Calculated properties

With r²SCAN, we obtain for MgYCuP2 in P3m1 an atomic volume of 19 A^3/atom.